Ru substituting for Fe (10-fold site) in Fe2Te in P-3m1 (1 in 16) was studied in HSE06+D3(BJ), where its energy of substitution equals 0.4 eV.